Simulation summary

Task: estimate the PET-OMat-S (machine-learned potential) result for germanium nitride (No. 220).
Answer: energy difference ΔE with respect to the P63/m phase 58.88 meV atom⁻¹

Task: estimate the DFT (PBE) result for willemite-II silicon nitride.
Answer: energy difference ΔE with respect to the P63/m phase 96.90 meV atom⁻¹